Computed values

Crystal & Symmetry & System & Functional & Remark & Result \\
\hline
ZrPt6Zn5(010) surface & Cmmm & slab thickness = 18.0 Å & DFT-PBEsol & - & electronic density of states near the Fermi level (within about 0.2 eV) 0.418 states/eV per atom \\
In4Al3AsSb6 & Cm & neutral point defect V_In (site 2 of 4), 42-site supercell & DFT-r2SCAN & - & calculated largest spacing between adjacent energy levels near the Fermi level 0.482 eV; calculated electronic gap between occupied and empty levels 0.000 eV \\
MgY2Ni & P4/mmm & neutral point defect Mg_Ni, pure-element reservoirs, 32-atom supercell & PET-OMat-S (machine-learned potential) & - & E_f 1.0 eV \\
CuInBrI3 & P1 & point defect Ga_In, 1-in-5 replacement & DFT-r2SCAN & - & ΔE_sub 0.1 eV \\
Cd2MgS3 & Cc & - & DFT-PBEsol & - & ΔHf -0.9 eV per atom \\
Li2SeO4 & P4122 & - & DFT (LDA) & doubtful & orientationally averaged effective hole mass (harmonic average) 2.837 m0 \\
Ti6MoCo5 & Cmmm & (010) surface, 6.3 Å film & SG4 & - & electron work function 4.2 eV \\
V7Ge(100) surface & I4/mmm & slab thickness = 8.4 Å & DFT-PBEsol & - & electronic density of states near the Fermi level (within about 0.2 eV) 1.338 states/eV per atom \\
TaMoSe4 & Pmma & - & PET-OMAD-S (machine-learned potential) & doubtful: it includes the strain energy of another functional's geometry & ΔHf -0.8 eV per atom \\
CaRhFeP2 & F222 & - & DFT-r2SCAN & - & electronic density of states near the Fermi level (within about 0.4 eV) 0.442 states/eV per atom \\
Ir2CoZn(100) surface & I-4m2 & slab thickness = 5.5 Å & DFT-HSE06 & - & calculated band-gap energy 0.0 eV \\
Rb3BiF6 & R3 & neutral Rb vacancy (site 3 of 3), 30-atom cell & DFT-r2SCAN & - & total magnetization of the cell 1 Bohr magnetons; largest local spin magnetic moment μ_spin 0.182 Bohr magnetons \\